Task: estimate the DFT (r2SCAN) result for Eu2RuRh4B4 (Fmmm).
Answer: ρ 9.33 g/cc, energy relative to the most stable decomposition products 3 meV atom⁻¹, atomisation energy per atom 5.85 eV per atom and DOS(E_F) 0.63 per eV per atom